DFT results

With DD-RSH-CAM, we obtain for the sodium interstitial in 3C-SiC a distance from the Na atom to its nearest neighbour, C (charge +1) of 1.98 Å. Calculations on a free-standing HfO₂ slab (parent phase: polar orthorhombic Pca21, orientation: (001), cation layers: 2) (P ∥ c, 2 H₂O(ads) per face and 1 H⁺ transferred (+ face → − face) per 26 Å² cell) with r2SCAN+rVV10 (remark: not checked against measurements) yield a surface energy (mean of both faces, relative to the crystal and free H2O at 0 K) of -0.18 J/m², an energy relative to the bulk monoclinic (P21/c) phase and free H2O at 0 K of -101.7 meV per cation and an energy of the crystal that it was cut from relative to the bulk monoclinic (P21/c) phase of 44.8 meV per cation. With B2GP-PLYP-D3(BJ)//ωB97X-D3(BJ), we obtain for the gas-phase dissociative ionization e⁻ + TaFCl4 → TaCl4 + F⁺ + 2 e⁻ (remark: not checked against measurements) a thermochemical threshold energy at 0 K of 22.77 eV. With ωB97M-V/SMD//B3LYP-D4 with 12 explicit outer waters, we obtain for the aqueous species Ag(SO₄)(H₂O)₃⁻ (tetrahedral, singlet, ligand bound by 1 sulfuryl O; ligand, in any protonation state: sulfate) a total intrinsic atomic orbital charge on the outer waters of -0.08 e. Calculations on gaseous NO2 (name: nitrogen dioxide) with CCSD(T)//ωB97X-D3(BJ) yield an adiabatic electron affinity of 2.26 eV. Calculations on O in place of N at the 180° domain wall on (21-30) in wurtzite AlN (an IDB* with a kink every 2½ cells, whose step moves those kinks, at -2% biaxial strain across the polar axis, charge +1, one defect per 81 Å² of wall) with r2SCAN+rVV10 yield a shortest bond of O (at its best place at the wall) of 1.88 Å, a Bader charge of O (at its best place at the wall) of -1.79 e, a shortest bond of O (in its preferred domain) of 1.92 Å and a Bader charge of O (in its preferred domain) of -1.80 e. With RPBE//rev-vdW-DF2, we obtain for the reaction Ir(acac)3* + O* → Ir(CH3C(O)CC(CH3)O)(acac)2* + OH* on Ir(211) (acac: acetylacetonate) (remark: this method puts whole depositions too far uphill) a reaction energy (each species adsorbed separately) of -0.13 eV. With HSE06 ΔSCF on r2SCAN+rVV10 geometries, we obtain for a surface N atom (bonded to 2 H and Si, and to Hf of the adsorbate; 0.1 Å above the adsorbate-free surface's top heavy atom) beside the adsorbed product of the step N-Hf(NH2)(NEtMe)2* + NH3 → N-Hf(NH2)2(NEtMe)* + HNEtMe (earlier: Hf(NEtMe)4 binds at N-H and loses NEtMe as HNEtMe, then NH3 replaces the grafted group's NEtMe with NH2, releasing HNEtMe) on β-Si3N4(0001) with 6.0 NH2 and 6.0 NH per nm² (coverage 0.67 per nm²) (remark: its lab check passed, but had no case like this; the product may have lower forms) a core-level N 1s binding energy (from the vacuum level of the adsorbate-free surface, calibrated to one measured line) of 402.68 eV and a core-level N 1s binding-energy shift (relative to the substrate's own line) of 2.24 eV. Calculations on an In atom (bonded to 6 O; 3.34 Å from the defect) at an O vacancy holding one H (charge -1; as H on metal; the missing O was bonded to 3 In and 1 Zn; nearest metals In at 1.7 Å, Zn at 2.0 Å, Zn at 2.2 Å, Zn at 2.7 Å and Zn at 3.0 Å) in amorphous In-Zn oxide (In:Zn = 1:3) with DFT-r2SCAN (remark: not checked against measurements; a learned potential made the glass; it may ionize in a larger cell; metals trap two of the electrons, and in HSE06 such forms are almost never as stable as charge +1; without the cell's charged background, about 0.2 eV higher per unit of positive charge; with the core hole its sign may differ) yield an initial-state In 1s binding-energy shift (relative to its element's mean in the defect-free film) of -0.25 eV and an initial-state In 1s binding-energy shift (relative to the same atom without the defect) of -0.31 eV. With PBEsol + transition-state theory with r2SCAN vibrations, we obtain for TiSi₂ (Fddd) (0.2 at.% Si-rich, lattice parameters ordered a < b < c) (remark: the same calculation in r2SCAN missed its lab check on diffusion in compounds; leaves out a mechanism that could be faster; a lower path may exist) a Arrhenius activation energy at 300 °C of the net-transport (not tracer) diffusivity of whole formula units (along a) of 4.48 eV, a log10 of the net-transport (not tracer) diffusivity of whole formula units in cm²/s at 100 °C (along a) of -62.5, a log10 of the net-transport (not tracer) diffusivity of whole formula units in cm²/s at 300 °C (along a) of -41.4 and a log10 of the net-transport (not tracer) diffusivity of whole formula units in cm²/s at 400 °C (along a) of -35.6. Calculations on an O atom (bonded to 1 In and 2 Zn at 1.89 to 2.13 Å) in amorphous InGaZnO4 of low density (5.53 g/cm³) (defect-free, quenched sample 8) with r2SCAN with semicore states (remark: such values missed their lab check; a learned potential made the glass; the sign means little, as η is near 1) yield a quadrupole coupling C_Q of ¹⁷O of 4.77 MHz. Calculations on a free-standing (100) slab, 0.76 nm thick, of Rh (Fm3̄m) (4-atomic-layer slab, ordered H adsorption on the top side at a coverage of 6.9 × 10¹⁴ atoms/cm², conduction along [001] at 300 K) with DFT-r2SCAN (remark: not checked against measurements; magnetic here, unlike the bulk, perhaps spuriously; functionals differ widely on its moments) yield a ballistic conductance per width (Fermi level shifted by -0.2 eV) of 16.7 G₀/nm, a ballistic conductance per width (Fermi level shifted by -0.1 eV) of 15.6 G₀/nm, a ballistic conductance per width (Fermi level shifted by +0.1 eV) of 14.8 G₀/nm and a ballistic conductance per width (Fermi level shifted by +0.2 eV) of 15.3 G₀/nm.